Task: estimate the rev-vdW-DF2 result for Mo(CH3NCH2)(N(CH3)2) adsorbed on Mo/Si-terminated tetragonal MoSi2(110).
Answer: r(Mo–H) within the adsorbate 2.08 Å and r(C–H) within the adsorbate 1.15 Å